{"compound": "BiScO3 (bismuth scandium oxide)", "space_group": "R3c", "system": "O_i", "method": "the study of a defect (r2SCAN, against HSE06's band edges)", "defect's formation energy in mid-gap, under the growth that favours it [eV]": 1.24, "interstitial's formation energy in mid-gap, from its element [eV]": 0.14}
{"compound": "HgCuAgSiSe4", "space_group": "Pc", "method": "r2SCAN+rVV10", "volume [Å³/atom]": 23.7}
{"compound": "SmVO4", "space_group": "I41/a", "system": "(001) surface", "method": "r²SCAN", "remark": "on (001), next to O and Sm", "barrier to splitting adsorbed H2 in r2SCAN [eV]": 1.28, "barrier to splitting gaseous H2 in r2SCAN [eV]": 1.136, "transition-state energy for splitting H2 in r2SCAN [eV]": 1.14}
{"compound": "Hg7CuAg16Si8O32", "space_group": "P2", "method": "r²SCAN", "volume [Å³/atom]": 14.1}
{"compound": "CsCl-type OsSi", "lab value": "OsSi (P213): formation enthalpy = -0.338 eV/atom (298 K)", "method": "LDA", "energy of formation [eV/atom]": -0.40}
{"compound": "MnNi5P (manganese nickel phosphide)", "space_group": "P4/mmm", "method": "r²SCAN", "largest atomic moment [μB]": 3.68, "magnetisation [T]": 0.66, "size of the spin polarisation at Fermi level [%]": 14, "lead of parallel spins over the best other order [meV per magnetic atom]": 14}
{"compound": "Ho-Ru-Ir compound Ho2RuIr3", "space_group": "P63/mmc", "system": "(10-11) facet", "method": "r²SCAN", "work function [eV]": 3.45}
{"compound": "Ti-Mo-Pb compound Ti2MoPb", "space_group": "P4/mmm", "method": "LDA", "shear modulus [GPa]": 58, "Young's modulus [GPa]": 153}
{"compound": "Ta-Al compound Ta11Al4", "space_group": "P2/m", "system": "(11-1) facet", "method": "r²SCAN", "surface energy [J/m2]": 2.62}
{"compound": "Zr2PI2", "space_group": "P-3m1", "method": "r2SCAN+D4", "volume [Å³/atom]": 27.0}
{"compound": "GaAgTeSe", "space_group": "I212121", "method": "r2SCAN+rVV10", "density [g/cm³]": 5.86, "energy above competing phases [meV/atom]": 15, "cohesive energy [eV/atom]": 3.25}
{"compound": "Pt3Sb4Se2", "space_group": "P31m", "method": "r2SCAN+rVV10", "net moment [μB/atom]": 0.00}
{"compound": "TiTaSe (titanium tantalum selenide)", "space_group": "P4/nmm", "method": "r2SCAN+D4", "exfoliation energy [meV/Å²]": 23.7, "exfoliation energy without the dispersion term [meV/Å²]": 8.32}
{"compound": "Hg3TeSe2 (130)", "space_group": "Imm2", "method": "r²SCAN", "ionization energy [eV]": 5.34}
{"compound": "Sr2SiS4 (10-1)", "space_group": "P21/m", "method": "r2SCAN+rVV10", "surface energy [J/m2]": 0.44}
{"compound": "Mn2CoNi2Li5O10", "space_group": "P1", "method": "r2SCAN+U+rVV10", "shear modulus [GPa]": 88, "Young's modulus [GPa]": 219}
{"compound": "HfSnO4 (hafnium tin oxide)", "space_group": "P2/c", "method": "HSE06", "calculated band gap [eV]": 5.28}
{"compound": "TlScZrSe5 (thallium scandium zirconium selenide)", "space_group": "Cmcm", "system": "light: sun, lifetime: 1, gap: HSE06, bands: semilocal", "method": "AMSET (on r2SCAN's bands)", "mobility of electrons in the cell [cm²/(V s)]": 12.2, "mobility of holes in the cell [cm²/(V s)]": 22.5}
{"compound": "Sr2NiUO6", "space_group": "P21/c", "method": "r2SCAN+U", "density [g/cm³]": 6.92, "energy above competing phases [meV/atom]": 21}
{"compound": "HfTiP", "space_group": "Pnma", "method": "r²SCAN", "remark": "the magnetic order is undecided", "net moment [μB/atom]": 0.07}
{"compound": "Sc15IrMo8O48 (scandium iridium molybdenum oxide)", "space_group": "Fmm2", "method": "HSE06", "calculated band gap [eV]": 1.80}
{"compound": "Na2Zn2O3 (sodium zinc oxide)", "space_group": "P43212", "method": "r²SCAN", "shear modulus [GPa]": 33, "Young's modulus [GPa]": 87}
{"compound": "Zr3PbN (zirconium lead nitride)", "space_group": "Cmcm", "system": "(130) facet", "method": "the study of adsorption in BEEF-vdW (on RPBE's structures)", "spread of the adsorption energy of H over BEEF-vdW's ensemble [eV]": 0.09}
{"compound": "Ca-Ac compound CaAc3", "space_group": "P63/mmc", "method": "r²SCAN", "density [g/cm³]": 6.61, "cohesive energy [eV/atom]": 3.13}